DFT results

With DFT (r2SCAN), we obtain for Ag2TcO2F4 (C2/m) a me* at 6° from [101] of 0.52 m_0, an electron effective mass along b of 1.6 m_0 and a conduction-band effective mass along the [10−1] axis of 3.9 m_0. With DFT (r2SCAN), we obtain for YMg4Au2 (P4_2/mnm) (remark: metallic, and in good metals electrons carry most of the heat) a B/G of 3.37, a vl of 3.57 km/s, a transverse wave speed cT of 1.65 km/s, an average elastic wave velocity vm of 1.85 km/s, a TD of 199 K and a minimum lattice thermal conductivity of 0.49 W/(m K). With hybrid DFT (HSE06), we obtain for Sr4CrTaO8 (Cmmm) a maximum absolute local magnetic moment on Cr (atomic-sphere integration) of 2.40 μ_B. Calculations on Ba2EuCmO6 (Fm-3m) with DFT (r2SCAN) yield a Ba 5p orbital occupancy per atom of 5.9, a normalized first moment of the occupied Ba 5p projected density of states about the VBM of -12.20 eV, a Eu 5d orbital occupancy per atom of 1.3, a normalized first moment of the occupied Eu 5d projected density of states about the VBM of -3.18 eV, a Eu 4f orbital occupancy per atom of 6.2 and a normalized first moment of the occupied Eu 4f projected density of states about the VBM of -0.94 eV. Calculations on TlCuPaSe3 (Cmcm) with r²SCAN+rVV10 yield a shortest Cu–Se distance of 2.44 Å, a shortest Pa–Se distance of 2.84 Å and a shortest Tl–Se distance of 3.32 Å. With DFT (r2SCAN), we obtain for NbWCrMn (F-43m) a rigidity modulus of 121 GPa, a tensile modulus of 315 GPa, a Poisson ratio of 0.30, a ρ of 11.5 g/cm3, a bulk modulus B of 264 GPa and a universal anisotropy of 0.58. Calculations on CaIrB (Cmce) with DFT (r2SCAN) yield a formation energy of -0.64 eV/atom. With r²SCAN+rVV10, we obtain for Pt2Bi3Sb (P21) an incompressibility of 103 GPa. Calculations on CuTaPS5 (P-1) with r²SCAN+rVV10 yield a normalized first moment of the occupied S 3p projected density of states about the VBM of -4.01 eV. Calculations on GdAlCl6 (C2) with r²SCAN+rVV10 yield a magnetic moment at the Gd site of 6.94 μ_B. With DFT (r2SCAN), we obtain for Ti2IrIn (P4/mmm) a wavelength of the reflectance dip of 440 nm and a R_min at the reflectivity dip of 49 %. With DFT (r2SCAN), we obtain for Ag2ZnAuF6 (P-1) an Ag 4d orbital occupancy per atom of 9.9, a normalized first moment of the occupied Ag 4d projected density of states about the VBM of -1.40 eV, a Zn 3d orbital occupancy per atom of 9.9, a normalized first moment of the occupied Zn 3d projected density of states about the VBM of -4.24 eV, an Au 5d orbital occupancy per atom of 9.1 and a normalized first moment of the occupied Au 5d projected density of states about the VBM of -3.14 eV. With r²SCAN+U+rVV10, we obtain for RaMnI4 (I4_1/amd) an EFG tensor eigenvalue Vzz for I of 22.4 ×10²¹ V/m², an I-site field-gradient asymmetry parameter of 0.57, an abs(CQ) for I of 373 MHz and a highest zero-field quadrupole resonance frequency of the I nuclei of 106 MHz. With DFT (r2SCAN), we obtain for Nd2MgNi2 (P4/mbm) a Bader partial charge averaged over Nd sites of 1.16 e, a Bader partial charge averaged over Mg sites of 0.82 e and a Bader partial charge averaged over Ni sites of -1.56 e. Calculations on RbFe2Cl6 (C2) with r²SCAN+U+rVV10 shifted to the HSE06 gap yield a refractive index at 589 nm in a direction 6° from the a axis of 1.78, a refractive index n for 589 nm light polarised almost normal to the a–b plane of 1.81 and a RI at 589 nm (along b) of 1.86. Calculations on Y6Si2TeS3 (C2/m) with DFT (r2SCAN) yield an elastic constant C46 of -10.5 GPa. With r²SCAN+U, we obtain for NiPdO3 (Imm2) a formation energy of -0.74 eV/atom. Calculations on BaMnP (P4/nmm) with r²SCAN+rVV10 yield a shortest Mn–P distance of 2.45 Å and a shortest Ba–P distance of 3.29 Å. With DFT (r2SCAN), we obtain for Ca4Tl3Sn (P4/mmm) an atomic volume of 28.6 A^3/atom. With r²SCAN shifted to the HSE06 gap, we obtain for Zr2ON2 (P1) a refractive index at 589 nm in a direction 49° from the a axis of 2.67, a principal refractive index at 589 nm (axis close to the bc-plane normal) of 2.71 and a 589 nm refractive index along an indicatrix axis inclined at 33° to b of 2.72. Calculations on C16H12BrN3S (P-1) with r²SCAN+rVV10 yield an abs(CQ) for Br of 552 MHz and a highest zero-field quadrupole resonance frequency of the Br nuclei of 277 MHz. Calculations on Rb4NaCe3S8 (R-3m) with r²SCAN+rVV10 yield a Bader partial charge averaged over Rb sites of 0.80 e, a Bader partial charge averaged over Na sites of 0.86 e, a Bader partial charge averaged over Ce sites of 1.97 e and a Bader partial charge averaged over S sites of -1.24 e. With DFT (r2SCAN), we obtain for VNi12Ga3 (P4/mmm) an avg. Bader vol. (V) of 9.0 Å^3, an avg. Bader vol. (Ni) of 11.2 Å^3 and an avg. Bader vol. (Ga) of 11.0 Å^3. Calculations on La2Mg (I4/mmm) with DFT (r2SCAN) yield a saturation magnetization of 0.089 T and a spin polarisation P(EF) of 16 %.